We ran ωB97M-V//ωB97X-D3(BJ) on the gas-phase dissociative ionization e⁻ + SiMe2(nBu) → SiMe(nBu) + CH3⁺ + 2 e⁻ (remark: not checked against measurements) and found that its 0 K thermochemical threshold energy is 12.33 eV.

When the gas-phase dissociative ionization e⁻ + Mo(iPrCp)2H → Mo(iPrCp)2⁺ + H + 2 e⁻ is calculated with r²SCAN-D4//ωB97X-D3(BJ) (remark: not checked against measurements), the 0 K thermochemical threshold energy is 8.24 eV.

We ran ωB97M-V//ωB97X-D3(BJ) on the gas-phase dissociative electron attachment e⁻ + AlMeF2 → AlF2 + CH3⁻ (remark: not checked against measurements) and found that its 0 K thermochemical threshold energy is 3.68 eV.

We ran r²SCAN-D4//ωB97X-D3(BJ) on the reaction Ge(O)H2(g) + e⁻ → Ge(O)H⁺(g, rearranged) + H⁻(g) + e⁻ (remark: not checked against measurements) and found that its 0 K thermochemical threshold energy is 8.00 eV.

When the SiFClI + Br⁺ + 2e⁻ channel in the electron ionization of gas-phase SiFClBrI is calculated with PBE0-D3(BJ)//ωB97X-D3(BJ) (remark: not checked against measurements), the 0 K thermochemical threshold energy is 15.58 eV.

We ran r²SCAN-D4//ωB97X-D3(BJ) on the gas-phase dissociative ionization e⁻ + BH(NHMe)2 → BH(NHMe)⁺ + NHMe + 2 e⁻ (remark: not checked against measurements) and found that its 0 K thermochemical threshold energy is 11.71 eV.

When dissociative electron attachment to gas-phase ReO2Cl2 yielding Cl⁻ and ReO2Cl is calculated with B2GP-PLYP-D3(BJ)//ωB97X-D3(BJ) (remark: not checked against measurements), the 0 K thermochemical threshold energy is -0.28 eV.

When the gas-phase dissociative electron attachment e⁻ + HNO → NH⁻ + O is calculated with PBE0-D3(BJ)//ωB97X-D3(BJ) (remark: not checked against measurements), the 0 K thermochemical threshold energy is 4.69 eV.

When Br atom elimination from MgBr(NH2) upon gas-phase electron capture to leave the Mg(NH2)⁻ anion is calculated with CCSD(T)//ωB97X-D3(BJ) (remark: not checked against measurements), the 0 K thermochemical threshold energy is 3.14 eV.

We ran B2GP-PLYP-D3(BJ)//ωB97X-D3(BJ) on dissociative electron ionisation of an isolated IrF(CO)2 molecule into Ir(CO)2⁺, atomic fluorine and 2 outgoing electrons (remark: not checked against measurements; a ground state's spin is unsure) and found that its 0 K thermochemical threshold energy is 13.26 eV.

When the gas-phase ion-pair formation e⁻ + InMe(OSiMe3) → InMe⁺ + OSiMe3⁻ + e⁻ is calculated with r²SCAN-D4//ωB97X-D3(BJ) (remark: not checked against measurements), the 0 K thermochemical threshold energy is 7.20 eV.

When the gas-phase dissociative electron attachment e⁻ + SnH(vinyl) → SnH + C2H3⁻ is calculated with r²SCAN-D4//ωB97X-D3(BJ) (remark: not checked against measurements), the 0 K thermochemical threshold energy is 2.06 eV.

We ran ωB97M-V//ωB97X-D3(BJ) on the gas-phase dissociative electron attachment e⁻ + ZrCpF3 → ZrF3 + Cp⁻ (remark: not checked against measurements) and found that its 0 K thermochemical threshold energy is 2.41 eV.

When the gas-phase dissociative electron attachment e⁻ + CF3CH=CHF → CHFCHCF2⁻ + F (parent molecule: (E)-1,3,3,3-tetrafluoropropene) is calculated with B2GP-PLYP-D3(BJ)//ωB97X-D3(BJ) (remark: not checked against measurements), the 0 K thermochemical threshold energy is 4.08 eV.

We ran B2GP-PLYP-D3(BJ)//ωB97X-D3(BJ) on the gas-phase ion-pair formation e⁻ + GeMe4 → GeMe3⁺ + CH3⁻ + e⁻ (remark: not checked against measurements) and found that its 0 K thermochemical threshold energy is 9.70 eV.

When the gas-phase dissociative ionization e⁻ + GaMe(OMe) → Ga(OMe)⁺ + CH3 + 2 e⁻ is calculated with CCSD(T)//ωB97X-D3(BJ) (remark: not checked against measurements), the 0 K thermochemical threshold energy is 9.99 eV.

We ran r²SCAN-D4//ωB97X-D3(BJ) on F atom elimination from IrH2F upon gas-phase electron capture to leave the IrH2⁻ anion (remark: not checked against measurements; a ground state's spin is unsure) and found that its 0 K thermochemical threshold energy is 3.26 eV.

We ran CCSD(T)//ωB97X-D3(BJ) on the gas-phase dissociative electron attachment e⁻ + SiH2Me → SiHMe⁻ + H (remark: not checked against measurements) and found that its 0 K thermochemical threshold energy is 2.16 eV.

We ran r²SCAN-D4//ωB97X-D3(BJ) on the gas-phase dissociative electron attachment e⁻ + SiH(NHtBu) → SiH⁻ + NHtBu (remark: not checked against measurements) and found that its 0 K thermochemical threshold energy is 2.68 eV.

When the gas-phase dissociative electron attachment e⁻ + TaCl2(OMe) → TaCl2 + OCH3⁻ is calculated with ωB97M-V//ωB97X-D3(BJ) (remark: not checked against measurements; spin-contaminated; a ground state's spin is unsure), the 0 K thermochemical threshold energy is 3.68 eV.

We ran CCSD(T)//ωB97X-D3(BJ) on the gas-phase ion-pair formation e⁻ + ZrMeF2 → ZrMeF⁺ + F⁻ + e⁻ (remark: not checked against measurements) and found that its 0 K thermochemical threshold energy is 10.33 eV.

We ran B2GP-PLYP-D3(BJ)//ωB97X-D3(BJ) on F atom elimination from RhFCl upon gas-phase electron capture to leave the RhCl⁻ anion (remark: not checked against measurements) and found that its 0 K thermochemical threshold energy is 2.49 eV.

We ran r²SCAN-D4//ωB97X-D3(BJ) on dissociative electron attachment to gas-phase SiHF2Cl yielding Cl⁻ and SiHF2 (remark: not checked against measurements) and found that its 0 K thermochemical threshold energy is 1.34 eV.

When the gas-phase dissociative ionization e⁻ + SiH2(OSiH3) → SiH2⁺ + SiH3O + 2 e⁻ is calculated with r²SCAN-D4//ωB97X-D3(BJ) (remark: not checked against measurements), the 0 K thermochemical threshold energy is 13.48 eV.